Simulation summary

* InGaZnO4 in the amorphous state, In atom (with a share of the trapped electrons; neighbours O at 2.13, 2.15, 2.21, 2.40 and 2.43 Å; nearest metal In at 2.84 Å; 3.62 Å from the defect) at interstitial H (charge -1; as a hydroxyl; nearest metals Zn at 2.4 Å, Zn at 2.5 Å, In at 2.6 Å, Zn at 3.0 Å and Ga at 3.4 Å): r²SCAN (remark: not checked against measurements; a learned potential made the glass; metals trap two of the electrons, and in HSE06 such forms are almost never as stable as charge +1; without the cell's charged background, about 0.2 eV higher per unit of positive charge; with the core hole its sign may differ) initial-state In 1s core-level binding energy shift relative to the In average in the defect-free film 0.16 eV, initial-state chemical shift of the In 1s XPS binding energy from the same atom's defect-free value 0.15 eV
* amorphous InGaZnO_x (In/Ga/Zn molar ratio 4/2/3), In atom (bonded to 5 O; 2.68 Å from the defect) at an O vacancy (charge +2; the missing O was bonded to 3 In; nearest metals In at 2.3 Å, In at 2.4 Å, In at 2.7 Å, Ga at 3.0 Å and Zn at 3.1 Å): r²SCAN (remark: not checked against measurements; a learned potential made the glass; includes a lasting rearrangement of the glass; without the cell's charged background, about 0.2 eV higher per unit of positive charge; with the core hole its sign may differ) initial-state In 1s core-level binding energy shift relative to the In average in the defect-free film 0.13 eV, initial-state chemical shift of the In 1s XPS binding energy from the same atom's defect-free value 0.45 eV
* amorphous In-Zn oxide (In:Zn = 2:1), In atom (bonded to 6 O; 3.69 Å from the defect) at an O vacancy (charge +2; the missing O was bonded to 3 In; nearest metals In at 2.2 Å, In at 2.2 Å, In at 2.8 Å, In at 3.3 Å and In at 3.6 Å): r²SCAN (remark: not checked against measurements; a learned potential made the glass; includes a lasting rearrangement of the glass; without the cell's charged background, about 0.2 eV higher per unit of positive charge; with the core hole its sign may differ) initial-state In 1s core-level binding energy shift relative to the In average in the defect-free film 0.06 eV, initial-state chemical shift of the In 1s XPS binding energy from the same atom's defect-free value 0.24 eV
* amorphous ternary oxide containing indium and gallium in a mole ratio of 3 to 1, In atom (bonded to 5 O; to 4 O without the defect; 2.92 Å from the defect) at interstitial H (charge -1; as a hydroxyl; nearest metals In at 2.6 Å, In at 2.8 Å, In at 2.8 Å, In at 2.9 Å and Ga at 3.0 Å): r²SCAN (remark: not checked against measurements; a learned potential made the glass; the structure isn't a minimum in HSE06; it may ionize in a larger cell; metals trap two of the electrons, and in HSE06 such forms are almost never as stable as charge +1; includes a lasting rearrangement of the glass; without the cell's charged background, about 0.2 eV higher per unit of positive charge; with the core hole its sign may differ) initial-state In 1s core-level binding energy shift relative to the In average in the defect-free film 0.24 eV, initial-state chemical shift of the In 1s XPS binding energy from the same atom's defect-free value 0.17 eV
* amorphous InGaZnO_x (In/Ga/Zn molar ratio 3/1/2), In atom (neighbours O at 2.05, 2.06, 2.09, 2.21 and 2.31 Å; nearest metal Zn at 3.14 Å), defect-free, melt-quenched sample 5: r²SCAN (remark: not checked against measurements; a learned potential made the glass) initial-state In 1s core-level binding energy shift relative to the In average in the defect-free film -0.15 eV
* amorphous InGaZnO_x (In/Ga/Zn molar ratio 4/1/1), In atom (bonded to 5 O; to 6 O without the defect; 2.42 Å from the defect) at an O vacancy (charge +2; the missing O was bonded to 3 In and 1 Zn; nearest metals In at 2.3 Å, In at 2.4 Å, In at 2.4 Å, Zn at 2.7 Å and Ga at 3.6 Å): r²SCAN (remark: not checked against measurements; a learned potential made the glass; includes a lasting rearrangement of the glass; without the cell's charged background, about 0.2 eV higher per unit of positive charge; with the core hole its sign may differ) initial-state In 1s core-level binding energy shift relative to the In average in the defect-free film 0.54 eV, initial-state chemical shift of the In 1s XPS binding energy from the same atom's defect-free value 0.51 eV
* amorphous In-Ga-Zn oxide (In:Ga:Zn = 10:1:1), In atom (neighbours O at 2.08, 2.10, 2.19, 2.19 and 2.20 Å; nearest metal Ga at 3.08 Å; 1.92 Å from the defect) at an O vacancy (charge +2; the missing O was bonded to 3 In; nearest metals In at 1.9 Å, In at 2.2 Å, In at 2.6 Å, In at 3.5 Å and In at 3.7 Å): r²SCAN (remark: not checked against measurements; a learned potential made the glass; the structure isn't a minimum in HSE06; includes a lasting rearrangement of the glass; without the cell's charged background, about 0.2 eV higher per unit of positive charge; with the core hole its sign may differ) initial-state In 1s core-level binding energy shift relative to the In average in the defect-free film 0.27 eV, initial-state chemical shift of the In 1s XPS binding energy from the same atom's defect-free value 0.89 eV
* amorphous InGaZnO_x (In/Ga/Zn molar ratio 1/4/1), In atom (bonded to 5 O; 2.62 Å from the defect) at interstitial H (charge +1; as a hydroxyl; nearest metals Ga at 2.4 Å, Ga at 2.6 Å, In at 2.6 Å, Ga at 2.8 Å and Ga at 2.9 Å): r²SCAN (remark: not checked against measurements; a learned potential made the glass; includes a lasting rearrangement of the glass; without the cell's charged background, about 0.2 eV higher per unit of positive charge; with the core hole its sign may differ) initial-state In 1s core-level binding energy shift relative to the In average in the defect-free film 0.04 eV, initial-state chemical shift of the In 1s XPS binding energy from the same atom's defect-free value -0.25 eV
* amorphous InGaZnO_x (In/Ga/Zn molar ratio 3/1/1), In atom (bonded to 5 O; 2.68 Å from the defect) at interstitial H (charge -1; as H on metal; nearest metals Zn at 1.7 Å, In at 1.9 Å, Zn at 2.3 Å, In at 2.7 Å and In at 3.3 Å): r²SCAN (remark: not checked against measurements; a learned potential made the glass; usually not the lowest form at this charge; includes a lasting rearrangement of the glass; without the cell's charged background, about 0.2 eV higher per unit of positive charge; with the core hole its sign may differ) initial-state In 1s core-level binding energy shift relative to the In average in the defect-free film -0.20 eV, initial-state chemical shift of the In 1s XPS binding energy from the same atom's defect-free value -0.07 eV
* amorphous InGaZnO_x (In/Ga/Zn molar ratio 2/1/1), In atom (bonded to 6 O; 3.44 Å from the defect) at interstitial H (charge +1; as a hydroxyl; nearest metals In at 2.4 Å, In at 2.5 Å, Ga at 2.6 Å, In at 2.8 Å and In at 3.0 Å): r²SCAN (remark: not checked against measurements; a learned potential made the glass; without the cell's charged background, about 0.2 eV higher per unit of positive charge; with the core hole its sign may differ) initial-state In 1s core-level binding energy shift relative to the In average in the defect-free film -0.04 eV, initial-state chemical shift of the In 1s XPS binding energy from the same atom's defect-free value 0.21 eV
* In2O3 in the amorphous state, In atom (bonded to 5 O; 2.96 Å from the defect) at an O vacancy holding one H (charge +1; as H on metal; the missing O was bonded to 4 In; nearest metals In at 2.0 Å, In at 2.5 Å, In at 2.6 Å, In at 3.0 Å and In at 3.7 Å): r²SCAN (remark: not checked against measurements; a learned potential made the glass; without the cell's charged background, about 0.2 eV higher per unit of positive charge; with the core hole its sign may differ) initial-state In 1s core-level binding energy shift relative to the In average in the defect-free film 0.20 eV, initial-state chemical shift of the In 1s XPS binding energy from the same atom's defect-free value 0.30 eV
* amorphous InGaZnO_x (In/Ga/Zn molar ratio 2/2/1), In atom (bonded to 4 O; 2.84 Å from the defect) at interstitial H (charge +1; as a hydroxyl; nearest metals Ga at 2.5 Å, Zn at 2.6 Å, In at 2.8 Å, In at 2.8 Å and In at 3.0 Å): r²SCAN (remark: not checked against measurements; a learned potential made the glass; without the cell's charged background, about 0.2 eV higher per unit of positive charge; with the core hole its sign may differ) initial-state In 1s core-level binding energy shift relative to the In average in the defect-free film 0.01 eV, initial-state chemical shift of the In 1s XPS binding energy from the same atom's defect-free value 0.12 eV
* amorphous In-Ga-Zn oxide (In:Ga:Zn = 5:1:6), In atom (with a share of the trapped electrons; neighbours O at 2.20, 2.21, 2.22, 2.30 and 2.45 Å; nearest metal Ga at 2.71 Å; 1.98 Å from the defect) at an O vacancy (charge 0; the missing O was bonded to 1 In, 1 Ga and 2 Zn; nearest metals Ga at 1.5 Å, In at 2.0 Å, Zn at 2.1 Å, Zn at 2.8 Å and Zn at 2.9 Å): r²SCAN (remark: not checked against measurements; a learned potential made the glass; with the core hole its sign may differ) initial-state In 1s core-level binding energy shift relative to the In average in the defect-free film 0.25 eV, initial-state chemical shift of the In 1s XPS binding energy from the same atom's defect-free value 0.33 eV
* amorphous InGaZnO_x (In/Ga/Zn molar ratio 1/1/2), In atom (bonded to 5 O; to 6 O without the defect; 2.78 Å from the defect) at an O vacancy holding two H (charge +2; as one H on metal and a hydroxyl; the missing O was bonded to 3 In and 1 Zn; nearest metals Zn at 1.9 Å, In at 2.0 Å, In at 2.3 Å, In at 2.9 Å and Zn at 3.7 Å): r²SCAN (remark: not checked against measurements; a learned potential made the glass; without the cell's charged background, about 0.2 eV higher per unit of positive charge; with the core hole its sign may differ) initial-state In 1s core-level binding energy shift relative to the In average in the defect-free film 0.03 eV, initial-state chemical shift of the In 1s XPS binding energy from the same atom's defect-free value 0.21 eV
* amorphous ternary oxide containing indium and gallium in a mole ratio of 1 to 1, In atom (neighbours O at 2.10, 2.10, 2.11, 2.12 and 2.15 Å; nearest metal In at 3.12 Å), defect-free, melt-quenched sample 2: r²SCAN (remark: not checked against measurements; a learned potential made the glass) initial-state In 1s core-level binding energy shift relative to the In average in the defect-free film 0.15 eV
* amorphous InGaZnO_x (In/Ga/Zn molar ratio 1/3/2), In atom (bonded to 5 O; 3.99 Å from the defect) (the higher in shift of 2 such) at an O vacancy (charge +2; the missing O was bonded to 2 In, 1 Ga and 1 Zn; nearest metals Ga at 2.1 Å, In at 2.3 Å, Zn at 2.5 Å, In at 2.7 Å and Ga at 3.6 Å): r²SCAN (remark: not checked against measurements; a learned potential made the glass; includes a lasting rearrangement of the glass; without the cell's charged background, about 0.2 eV higher per unit of positive charge; with the core hole its sign may differ) initial-state In 1s core-level binding energy shift relative to the In average in the defect-free film 0.46 eV, initial-state chemical shift of the In 1s XPS binding energy from the same atom's defect-free value 0.51 eV